Simulation summary

DD-PBE0 on HSE06 geometries run on monoclinic HfO2 (space group P21/c), Ca on Hf's site next to interstitial Cu, charge +2, spin 1/2, about C1 symmetry, nucleus: Hf with 7 O at 2.05 to 2.21 Å, 3.54 Å from the atom with the most spin, mean of 2 alike (remark: the isotropic part lacks core polarization) finished: isotropic component of the ¹⁷⁷Hf hyperfine tensor = -9.56 MHz, ¹⁷⁷Hf dipolar HFC A_dip (A∥ = A_iso + 2A_dip) = 0.47 MHz